- ScBN2 [C2/m], -2% uniaxial strain along [100]: PET-OMat-S (machine-learned potential) energy relative to the unstrained structure 4.012 meV atom⁻¹, uniaxial stress σ (positive in tension) -6.813 GPa
- InRuMg [Amm2, No. 38], biaxial ε∥ = -2.4%, (001) plane: r2SCAN energy relative to the unstrained structure 14.95 meV atom⁻¹, mean in-plane stress σ∥ (positive = tensile) -6.079 GPa
- scheelite-type barium tungstate, -2.25% biaxial (001) strain at constant perpendicular cell length: PBEsol energy relative to the unstrained structure 10.50 meV atom⁻¹, mean in-plane stress σ∥ (positive = tensile) -4.154 GPa
- Al8Cu [I4/mmm, No. 139], +2% biaxial (001) strain at constant perpendicular cell length: r2SCAN (remark: doubtful) energy relative to the unstrained structure 9.119 meV atom⁻¹